Simulation summary

Q: What does r2SCAN give for Ti<sub>8</sub>Sn<sub>2</sub>Sb (#12)?
A: The Ti 3d PDOS per atom integrated over occupied states is 3.0, the occupied Ti 3d band center relative to the Fermi level is -1.35 eV, the Sn 5s PDOS per atom integrated over occupied states is 1.4, the occupied Sn 5s band center relative to the Fermi level is -8.20 eV, the Sn 5p PDOS per atom integrated over occupied states is 3.2 and the occupied Sn 5p band center relative to the Fermi level is -3.10 eV.

Q: What does r2SCAN give for Sr<sub>3</sub>GaSn<sub>2</sub> (#62)?
A: The Ga 4s PDOS per atom integrated over occupied states is 1.3, the occupied Ga 4s band center relative to the Fermi level is -6.35 eV, the Ga 4p PDOS per atom integrated over occupied states is 2.6, the occupied Ga 4p band center relative to the Fermi level is -2.38 eV, the Sn 5s PDOS per atom integrated over occupied states is 1.6 and the occupied Sn 5s band center relative to the Fermi level is -6.95 eV.

Q: What does r2SCAN give for ZnSc<sub>2</sub>(SeO<sub>3</sub>)<sub>4</sub> (#7)?
A: The Zn 3d PDOS per atom integrated over occupied states is 9.9, the mean energy of the filled zinc 3d states measured from the valence band edge is -4.58 eV, the Sc 3d PDOS per atom integrated over occupied states is 1.2, the mean energy of the filled scandium 3d states measured from the valence band edge is -3.14 eV, the Se 4p PDOS per atom integrated over occupied states is 2.1 and the mean energy of the filled selenium 4p states measured from the valence band edge is -4.73 eV.

Q: What does r2SCAN+rVV10 give for C<sub>10</sub>H<sub>12</sub>O<sub>4</sub>N<sub>2</sub> (#2)?
A: The N 2p PDOS per atom integrated over occupied states is 4.1 and the mean energy of the filled nitrogen 2p states measured from the valence band edge is -5.29 eV.

Task: estimate the r2SCAN result for La<sub>2</sub>MgPd<sub>3</sub>Sb<sub>4</sub> (#115).
Answer: Sb 5s PDOS per atom integrated over occupied states 1.6, occupied Sb 5s band center relative to the Fermi level -9.99 eV, Sb 5p PDOS per atom integrated over occupied states 3.7 and occupied Sb 5p band center relative to the Fermi level -3.59 eV

Task: estimate the r2SCAN+rVV10 result for Tl2CdI2F2 (I4/mmm).
Answer: Tl 6s PDOS per atom integrated over occupied states 1.9, mean energy of the filled thallium 6s states measured from the valence band edge -3.66 eV, Tl 6p PDOS per atom integrated over occupied states 0.8, mean energy of the filled thallium 6p states measured from the valence band edge -2.91 eV, Cd 4d PDOS per atom integrated over occupied states 10 and mean energy of the filled cadmium 4d states measured from the valence band edge -7.68 eV

Task: estimate the r2SCAN+rVV10 result for In<sub>3</sub>SbTe<sub>6</sub> (#11).
Answer: Te 5s PDOS per atom integrated over occupied states 1.8, mean energy of the filled tellurium 5s states measured from the valence band edge -11.12 eV, Te 5p PDOS per atom integrated over occupied states 4.3 and mean energy of the filled tellurium 5p states measured from the valence band edge -2.68 eV

Q: What does r2SCAN+rVV10 give for CsHg<sub>2</sub>AuCl<sub>8</sub> (#2)?
A: The Cl 3p PDOS per atom integrated over occupied states is 5.5 and the mean energy of the filled chlorine 3p states measured from the valence band edge is -1.63 eV.

Task: estimate the r2SCAN result for La<sub>3</sub>IrIn<sub>3</sub>Ge<sub>2</sub> (#189).
Answer: Ge 4p PDOS per atom integrated over occupied states 2.9 and occupied Ge 4p band center relative to the Fermi level -2.39 eV

Q: What does r2SCAN give for Rh<sub>4</sub>PdPt<sub>4</sub> (#139)?
A: The Rh 4d PDOS per atom integrated over occupied states is 8.1, the occupied Rh 4d band center relative to the Fermi level is -2.77 eV, the Pd 4d PDOS per atom integrated over occupied states is 9.2, the occupied Pd 4d band center relative to the Fermi level is -3.21 eV, the Pt 5d PDOS per atom integrated over occupied states is 8.9 and the occupied Pt 5d band center relative to the Fermi level is -3.56 eV.

Task: estimate the r2SCAN result for Ba<sub>2</sub>Pd<sub>3</sub>Sn<sub>4</sub>Ge (#115).
Answer: Sn 5p PDOS per atom integrated over occupied states 2.9, occupied Sn 5p band center relative to the Fermi level -2.69 eV, Ge 4s PDOS per atom integrated over occupied states 1.6, occupied Ge 4s band center relative to the Fermi level -8.29 eV, Ge 4p PDOS per atom integrated over occupied states 2.9 and occupied Ge 4p band center relative to the Fermi level -3.41 eV

Q: What does r2SCAN give for NaGdRe4O16·4H2O (#118)?
A: The Gd 5d PDOS per atom integrated over occupied states is 1.1, the mean energy of the filled gadolinium 5d states measured from the valence band edge is -2.92 eV, the Gd 4f PDOS per atom integrated over occupied states is 7.0, the mean energy of the filled gadolinium 4f states measured from the valence band edge is -1.86 eV, the Re 5d PDOS per atom integrated over occupied states is 3.9 and the mean energy of the filled rhenium 5d states measured from the valence band edge is -3.96 eV.

Task: estimate the r2SCAN result for LaPd<sub>7</sub>As<sub>2</sub> (#139).
Answer: La 5d PDOS per atom integrated over occupied states 2.1, occupied La 5d band center relative to the Fermi level -3.16 eV, La 4f PDOS per atom integrated over occupied states 0.2, occupied La 4f band center relative to the Fermi level -2.83 eV, Pd 4d PDOS per atom integrated over occupied states 9.2 and occupied Pd 4d band center relative to the Fermi level -3.19 eV

Q: What does r2SCAN give for Y<sub>4</sub>CoGa<sub>3</sub> (#25)?
A: The Ga 4p PDOS per atom integrated over occupied states is 2.5 and the occupied Ga 4p band center relative to the Fermi level is -1.85 eV.

Task: estimate the r2SCAN result for TaV<sub>5</sub>W<sub>6</sub> (#71).
Answer: Ta 5d PDOS per atom integrated over occupied states 4.1, occupied Ta 5d band center relative to the Fermi level -2.33 eV, V 3d PDOS per atom integrated over occupied states 3.9, occupied V 3d band center relative to the Fermi level -1.57 eV, W 5d PDOS per atom integrated over occupied states 5.0 and occupied W 5d band center relative to the Fermi level -2.16 eV

Task: estimate the r2SCAN result for Ca3Au2As (P-3m1).
Answer: Au 5d PDOS per atom integrated over occupied states 9.9, occupied Au 5d band center relative to the Fermi level -4.92 eV, As 4s PDOS per atom integrated over occupied states 1.8, occupied As 4s band center relative to the Fermi level -10.83 eV, As 4p PDOS per atom integrated over occupied states 4.7 and occupied As 4p band center relative to the Fermi level -2.58 eV

Q: What does r2SCAN give for Tl2CaPbO6 (R3)?
A: The Pb 6p PDOS per atom integrated over occupied states is 0.9, the mean energy of the filled lead 6p states measured from the valence band edge is -2.84 eV, the O 2p PDOS per atom integrated over occupied states is 5.0 and the mean energy of the filled oxygen 2p states measured from the valence band edge is -1.55 eV.

Task: estimate the r2SCAN result for BaNiIn (#12).
Answer: Ba 5p PDOS per atom integrated over occupied states 6.0, occupied Ba 5p band center relative to the Fermi level -13.87 eV, Ni 3d PDOS per atom integrated over occupied states 9.0, occupied Ni 3d band center relative to the Fermi level -1.49 eV, In 5s PDOS per atom integrated over occupied states 1.6 and occupied In 5s band center relative to the Fermi level -5.40 eV

Task: estimate the r2SCAN+rVV10 result for C<sub>13</sub>H<sub>13</sub>N<sub>3</sub>O<sub>4</sub> (#7).
Answer: C 2p PDOS per atom integrated over occupied states 2.7, mean energy of the filled carbon 2p states measured from the valence band edge -5.00 eV, H 1s PDOS per atom integrated over occupied states 0.6, mean energy of the filled hydrogen 1s states measured from the valence band edge -6.05 eV, O 2p PDOS per atom integrated over occupied states 4.5 and mean energy of the filled oxygen 2p states measured from the valence band edge -3.27 eV

Q: What does r2SCAN+rVV10 give for C<sub>29</sub>H<sub>20</sub>CoN<sub>2</sub>O<sub>3</sub>P (#5)?
A: The N 2p PDOS per atom integrated over occupied states is 3.6, the mean energy of the filled nitrogen 2p states measured from the valence band edge is -2.07 eV, the H 1s PDOS per atom integrated over occupied states is 0.7, the mean energy of the filled hydrogen 1s states measured from the valence band edge is -5.53 eV, the Co 3d PDOS per atom integrated over occupied states is 7.7 and the mean energy of the filled cobalt 3d states measured from the valence band edge is -1.98 eV.

Task: estimate the r2SCAN+rVV10 result for TlNpSe<sub>2</sub>Cl (#11).
Answer: Tl 6s PDOS per atom integrated over occupied states 1.9, mean energy of the filled thallium 6s states measured from the valence band edge -3.94 eV, Tl 6p PDOS per atom integrated over occupied states 0.8, Np 6d PDOS per atom integrated over occupied states 2.2, Np 5f PDOS per atom integrated over occupied states 3.9 and mean energy of the filled neptunium 5f states measured from the valence band edge -0.89 eV

Q: What does r2SCAN give for Rh<sub>3</sub>Te<sub>4</sub> (#12)?
A: The Rh 4d PDOS per atom integrated over occupied states is 8.4, the occupied Rh 4d band center relative to the Fermi level is -2.73 eV, the Te 5s PDOS per atom integrated over occupied states is 1.8, the occupied Te 5s band center relative to the Fermi level is -12.13 eV, the Te 5p PDOS per atom integrated over occupied states is 4.0 and the occupied Te 5p band center relative to the Fermi level is -4.00 eV.

Task: estimate the r2SCAN result for Y<sub>4</sub>Ir<sub>3</sub>Ga (#25).
Answer: Y 4d PDOS per atom integrated over occupied states 2.0, occupied Y 4d band center relative to the Fermi level -2.25 eV, Ir 5d PDOS per atom integrated over occupied states 8.2, occupied Ir 5d band center relative to the Fermi level -2.36 eV, Ga 4s PDOS per atom integrated over occupied states 1.2 and occupied Ga 4s band center relative to the Fermi level -6.79 eV

Task: estimate the r2SCAN+rVV10 result for BaHg<sub>3</sub>Sb (#107).
Answer: Sb 5p PDOS per atom integrated over occupied states 4.5 and occupied Sb 5p band center relative to the Fermi level -2.61 eV

Task: estimate the r2SCAN result for La<sub>2</sub>Rh<sub>3</sub>GaGe<sub>4</sub> (#115).
Answer: Ge 4p PDOS per atom integrated over occupied states 2.7 and occupied Ge 4p band center relative to the Fermi level -3.30 eV

Q: What does r2SCAN give for TiTaP (Pnma)?
A: The Ti 3d PDOS per atom integrated over occupied states is 3.0, the occupied Ti 3d band center relative to the Fermi level is -2.14 eV, the Ta 5d PDOS per atom integrated over occupied states is 4.3, the occupied Ta 5d band center relative to the Fermi level is -2.94 eV, the P 3p PDOS per atom integrated over occupied states is 3.7 and the occupied P 3p band center relative to the Fermi level is -5.06 eV.

Q: What does r2SCAN+rVV10 give for BaSc<sub>2</sub>Sb<sub>2</sub>O (#123)?
A: The Sb 5p PDOS per atom integrated over occupied states is 4.2, the occupied Sb 5p band center relative to the Fermi level is -2.10 eV, the O 2p PDOS per atom integrated over occupied states is 5.0 and the occupied O 2p band center relative to the Fermi level is -5.05 eV.

Q: What does r2SCAN+rVV10 give for Po<sub>2</sub>Se (#186)?
A: The Po 6p PDOS per atom integrated over occupied states is 3.7, the mean energy of the filled polonium 6p states measured from the valence band edge is -2.92 eV, the Se 4p PDOS per atom integrated over occupied states is 4.5 and the mean energy of the filled selenium 4p states measured from the valence band edge is -2.22 eV.

Task: estimate the r2SCAN result for LaGa<sub>4</sub> (#74).
Answer: La 5d PDOS per atom integrated over occupied states 2.4, occupied La 5d band center relative to the Fermi level -2.50 eV, La 4f PDOS per atom integrated over occupied states 0.2, occupied La 4f band center relative to the Fermi level -1.54 eV, Ga 4s PDOS per atom integrated over occupied states 1.1 and occupied Ga 4s band center relative to the Fermi level -5.87 eV

Task: estimate the r2SCAN result for MgNi<sub>2</sub>Al<sub>2</sub> (#127).
Answer: Ni 3d PDOS per atom integrated over occupied states 9.0, occupied Ni 3d band center relative to the Fermi level -2.29 eV, Al 3p PDOS per atom integrated over occupied states 2.7 and occupied Al 3p band center relative to the Fermi level -3.99 eV

Q: What does r2SCAN give for La<sub>3</sub>CoSn (#2)?
A: The Sn 5s PDOS per atom integrated over occupied states is 1.4, the occupied Sn 5s band center relative to the Fermi level is -7.23 eV, the Sn 5p PDOS per atom integrated over occupied states is 2.9 and the occupied Sn 5p band center relative to the Fermi level is -1.87 eV.

Task: estimate the r2SCAN+rVV10 result for C<sub>6</sub>H<sub>13</sub>Cl<sub>2</sub>NO<sub>2</sub>PtS (#2).
Answer: Cl 3p PDOS per atom integrated over occupied states 5.5 and mean energy of the filled chlorine 3p states measured from the valence band edge -1.52 eV